monoclinic SrGeSe$_3$(001) surface (space group C2/m, #12), 9.4 Å film by PET-MAD-S 1.6 (machine-learned potential) => E$_{surf}$ 0.2 J m⁻²
tetragonal Zr$_2$NbIn(110) surface (space group P4/mmm, #123), 5.0 Å film by HSE (remark: doubtful: it includes the strain energy of another functional's geometry) => E$_{surf}$ 1.7 J m⁻²
monoclinic ZrNbNO$_3$(100) surface (space group P2$_1$, #4), 5.0 Å film by HSE => E$_{surf}$ 1.1 J m⁻²
monoclinic La$_5$Pt$_2$(001) surface (space group C2/c, #15), 7.2 Å film by WC (remark: doubtful: it includes the strain energy of another functional's geometry) => E$_{surf}$ 1.1 J m⁻²
Zr2PdH2 (space group I4/mmm), (100) surface, 9.5 Å film by r2SCAN+D3(BJ)-ATM => E$_{surf}$ 2.0 J m⁻²
orthorhombic Rb$_3$Li$_2$I$_5$(010) surface (space group Immm, #71), 12.2 Å film by PET-OMAD-S (machine-learned potential) => E$_{surf}$ 0.1 J m⁻²
tetragonal FeCo$_4$Al$_3$(110) surface (space group P4/mmm, #123), 6.0 Å film by GGA-PBEsol => E$_{surf}$ 2.5 J m⁻²
tetragonal Hf$_2$VPt(110) surface (space group P4/mmm, #123), 9.2 Å film by GGA-PBEsol => E$_{surf}$ 2.0 J m⁻²